ordered Cs0.5Rb0.5K2OCl (P4/m, #83) was studied in DFT (PBEsol), where its conduction-band effective mass equals 0.38 m₀.

Within HSE06 hybrid DFT, the (100) surface plane of Ta4In intermetallic (C2/m, #12) (slab thickness = 20.3 Å) is found to have a computed band gap E_g of 0.00 eV.

The (100) surface of AuAg2SiSe4 (I-42m) (8.7 Å film) was studied in BEEF-vdW, where its WF equals 6.01 eV.

Within DFT (PBEsol), the (11-20) surface plane of LaPbSbO6 (P312, #149) (slab thickness = 10.9 Å) is found to have an electron affinity (EA) of 5.18 eV.

Rh8Al intermetallic (I4/mmm, #139) was studied in PET-OMAD-S (machine-learned potential), where its shear modulus (VRH average) equals 143.1 GPa, its VRH Young's modulus equals 361.2 GPa, its stiffness matrix element C11 equals 472.3 GPa, its stiffness matrix element C12 equals 113.3 GPa, its stiffness matrix element C13 equals 177.7 GPa and its stiffness matrix element C33 equals 396.2 GPa.

Within DFT (PBEsol), the (100) surface of PtB (I4/mmm) (7.6 Å film) is found to have an average DOS within approximately ±0.2 eV of the Fermi level of 0.460 states/eV per atom.

Within PET-OMAD-S (machine-learned potential), the (101) surface plane of MoRh5Ga4 intermetallic (P4/mmm, #123) (slab thickness = 11.3 Å) is found to have a γ_surf of 2.14 J/m².

Within r2SCAN meta-GGA, the strontium gold silicide SrAu3Si2 (C2/m, #12) is found to have an a of 16.03 Å, a b-axis length of 4.315 Å, a c-axis lattice parameter of 7.622 Å, a D_calc of 10.09 g/cc, an average nearest-neighbor distance of 2.577 Å and a ∠(a, c) of the conventional cell of 113.5 °.

The (100) surface plane of NaBTiO4 (I-4, #82) (slab thickness = 7.4 Å) was studied in HISS, where its electron affinity (EA) equals 3.76 eV.

Zr2PtPd intermetallic (Pmn2_1, #31) was studied in LAK (remark: doubtful: it includes the strain energy of another functional's geometry), where its heat of formation equals -0.88 eV atom⁻¹.

Within SCAN+rVV10, the strontium platinum aluminum silicide SrPtAl2Si (I4mm, #107) (remark: doubtful: it includes the strain energy of another functional's geometry) is found to have a heat of formation of -0.92 eV atom⁻¹.

A neutral H interstitial in YIr3 (C2/m) (36-atom cell) was studied in r2SCAN meta-GGA, where its average DOS within approximately ±0.4 eV of the Fermi level equals 0.802 states/eV per atom.

Within optB88-vdW, a free-standing 2D crystal of Cu2Sb2S5 (C2/m, #12) (layer count 1) is found to have a WF of 6.00 eV.

A La_{Ta} center in TaCo2Al intermetallic (Fm-3m, #225) (1/8 substitution) was studied in rev-vdW-DF2, where its average DOS within approximately ±0.4 eV of the Fermi level equals 0.643 states/eV per atom, its spin polarization near E_F equals 5.93 %, its M_tot per cell equals 12.55 μ_B and its maximum atom-resolved spin moment equals 0.904 μ_B.

Within HSE06 hybrid DFT, a Br_{Se} center (8-fold site) in CmSe2 (P4/nmm, #129) (1/16 substitution) is found to have a maximum atom-resolved spin moment of 6.830 μ_B.

The (110) surface of V2MoCr (Fm-3m) (8.4 Å film) was studied in r2SCAN meta-GGA, where its average nearest-neighbor distance equals 2.492 Å, its slab thickness between the outermost nuclei equals 6.376 Å and its shortest interatomic distance d_min equals 2.469 Å.

An Ag_{Mn} center in L10 MnAl (1/16 substitution) was studied in HSE06 hybrid DFT, where its average DOS within approximately ±0.4 eV of the Fermi level equals 0.353 states/eV per atom, its spin polarization near E_F equals -35.98 % and its maximum atom-resolved spin moment equals 4.009 μ_B.

A neutral Ga_{As} center in Ga4NP2As (P-4m2, #115) (supercell size: 32 atoms) was studied in HSE06 hybrid DFT (remark: doubtful), where its M_tot per cell equals 0.000 μ_B.

A Li_{Zn} center in Sc2Rh4ZnSn intermetallic (R-3m, #166) (1/4 substitution) was studied in r2SCAN+rVV10, where its average DOS within approximately ±0.4 eV of the Fermi level equals 0.211 states/eV per atom.

Within r2SCAN meta-GGA, the (110) surface plane of PdCuAl2 intermetallic (Fm-3m, #225) (slab thickness = 12.7 Å) is found to have an average DOS within approximately ±0.2 eV of the Fermi level of 0.279 states/eV per atom.

Within DFT (PBEsol), a neutral Sn_{Si} center (next to 4 Ge) in ordered Sn0.5Si3.5Ge3C (Imm2, #44) (supercell size: 32 atoms) is found to have an average DOS within approximately ±0.4 eV of the Fermi level of 0.251 states/eV per atom.

A neutral Ge_{Ta} center (14-fold site) in hafnium tantalum germanide Hf2Ta3Ge4 (P2_1/c, #14) (supercell size: 36 atoms) was studied in HSEsol, where its average DOS within approximately ±0.4 eV of the Fermi level equals 0.279 states/eV per atom.

Experimentally, undoped ZrSiO4 (amorphous) has a band gap of 6.0 eV. Within r2SCAN meta-GGA, a Ti_{Zr} center in scheelite-type ZrSiO4 (1/4 substitution) is found to have a computed widest DOS gap near the Fermi level E_F of 2.790 eV and a computed gap between the highest occupied and lowest unoccupied levels of 2.790 eV.

ordered BaMg0.25Cd0.75 (Im-3m, #229) was studied in HSE06 hybrid DFT, where its average DOS within approximately ±0.4 eV of the Fermi level equals 0.787 states/eV per atom, its shear modulus (VRH average) equals 13.83 GPa, its VRH Young's modulus equals 33.06 GPa, its largest normal-mode wavenumber at the simulation cell's Brillouin-zone center equals 143.3 cm⁻¹, its enthalpy of mixing ΔH_mix from the Pmma end members BaMg and BaCd equals 4.967 meV/atom and its Poisson's ratio from the Hill-averaged bulk and shear moduli equals 0.195.